Crystal, Space group, System, Method, Remark, Average electron effective mass [m₀], experimental value
21H-silicon carbide, -, "biaxially strained by +2% in the (0001) plane, cell otherwise fixed", r2SCAN, -, 0.46, unstrained SiC (phase not stated): electron mass 0.6 m_e (mean value)
antifluorite dimagnesium carbide, -, -, r2SCAN, -, 0.27, -
OsO2F4, P6_1, +1.5% (0001) biaxial strain, LDA, -, 3.59, -
CaAgAuSiTe3Se, P1, -, PBEsol, -, 0.51, -
C14H4S12, P-1, "biaxially strained by +2.4% in the (010) plane, cell otherwise fixed", LDA, -, 2.52, -
digallium pentatelluride, I4/m, +3% [100] uniaxial strain, mBJ, doubtful, 0.25, -
lanthanum lutetium oxide, P3m1, "ε = +1.5% along [11-20], all other strain components zero", PBEsol, -, 1.05, -
KGaPbS4, I-4, -, r2SCAN, -, 0.82, -
CdZn5Se4Te2, P31m, -0.8% (0001) biaxial strain, PBEsol, -, 0.09, -
NaScAg2Cl6, R3, at p = 6 GPa, r2SCAN+rVV10, doubtful, 2.55, -
indium monosulfide, Pnnm, "ε = +3% along [100], all other strain components zero", r2SCAN, -, 0.44, "unstrained InS (orthorhombic, Pnnm): electron mass 0.4 m_e"
Mg2Al2Se5, P-3m1, at p = 1 GPa, LDA, -, 0.17, -
NaLaHf2O6, R3, -, PBEsol, -, 1.45, -
Li2BeSiTe4, P1, -, HSE06, -, 0.51, -
PbTiAs2O8, P-3, -, PBEsol, doubtful, 2.28, -
As3N5, C2/c, at p = 10 GPa, r2SCAN, doubtful: the cell's symmetry or starting geometry may have kept it from a lower structure, 0.31, -
Zn4InAlO7, P6_3/mmc, -1.6% [1-100] uniaxial strain, r2SCAN, -, 0.27, -
Ta4Ir5P5, I-4, at 2 GPa, HSE06, doubtful, 0.50, -
MgCd2Te3, C2, -, PBEsol, -, 0.07, -
Ca3SeTe2, P-3m1, on the lattice of Ca3STe2, r2SCAN, -, 0.36, -
Ba2ZnSeO6, R-3m, -, mBJ, -, 0.49, -
Mg2HfGeO6, R3, +2.4% uniaxial strain along [0001], SCAN, -, 0.47, -
CdSiN2, I-42d, +1.2% (001) biaxial strain, HSE06, -, 0.33, -
K5AgAs2, R-3m, on the lattice of Rb5AgAs2, PBEsol, -, 0.16, -
C10H18, P2_1/c, at p = 0.5 GPa, SCC-DFTB+LJ (tight binding), -, 1.76, -
Be2Cd3SSe4, I-4m2, "biaxially strained by +3% in the (001) plane, cell otherwise fixed", OFR2, -, 0.13, -
K5H4Cl, R-3m, -, vdW-DF3-opt2, doubtful, 0.52, -
In3AlAs2Sb2, Pmm2, -, r2SCAN, doubtful: the gap is so narrow that the bands may be inverted, 0.03, -
CsNaOsO4, I-4, -1% [001] uniaxial strain, r2SCAN, -, 4.34, -
H3GaNF3, Aem2, +1.5% (010) biaxial strain, r2SCAN, -, 0.54, -
CrRhF6, P-31c, -, r2SCAN, doubtful, 2.10, -
AlGaO3, C2/c, -, r2SCAN, -, 0.35, -